{"compound": "Hg3BeS2Se2", "space_group": "Cmm2", "method": "HSE06", "calculated band gap [eV]": 1.01}
{"compound": "C4H6I2N2Zn", "space_group": "Cmcm", "method": "GLLB-SC", "calculated E_g (direct) [eV]": 6.265}
{"compound": "In2Al2PAs3", "space_group": "Cmm2", "system": "(001) in-plane biaxial strain of +1.5%", "method": "HSE06", "V/N [Å^3/atom]": 25.1}
{"compound": "Nb3Ru", "space_group": "Pm-3n", "method": "r2SCAN", "V/N [Å^3/atom]": 17.0}
{"compound": "Ag2SnCl6", "space_group": "R-3", "system": "(0001) in-plane biaxial strain of -1%", "method": "HSE06+D3(BJ)", "calculated band gap [eV]": 3.27}
{"compound": "ZrMoSn2S8", "space_group": "C2/m", "method": "r2SCAN", "E_form [eV per atom]": -0.77}
{"compound": "Cu2AuGaSe4", "space_group": "I-42m", "system": "(100) in-plane biaxial strain of +2%", "method": "PET-OMat-S (machine-learned potential)", "E_strained − E_unstrained [meV/atom]": 2.233, "mean in-plane stress σ_∥ (positive = tensile) [GPa]": 0.769}
{"compound": "LaYSbAs", "space_group": "R3m", "method": "PBEsol", "incompressibility [GPa]": 68}
{"compound": "NaLi2Y3S6", "space_group": "C2/m", "method": "PET-OMat-S (machine-learned potential)", "lowest zone-centre optic mode frequency (negative when imaginary) [cm⁻¹]": 82.90}
{"compound": "CdGeZn2O4", "space_group": "P2/m", "method": "WC", "calculated E_g (direct) [eV]": 1.627}
{"compound": "1T-HfTe2", "space_group": "P-3m1", "system": "uniaxial strain ε = +1.6% along [11-20]", "method": "OFR2", "DOS near E_F (about ±0.2 eV) [states/eV per atom]": 0.186, "Fermi-surface average of v_F [10⁵ m/s]": 3.461}
{"compound": "post-aragonite CaCO3", "space_group": "Pmmn", "method": "r2SCAN", "remark": "doubtful", "m_h* (harmonic average over directions) [m_e]": 1.423}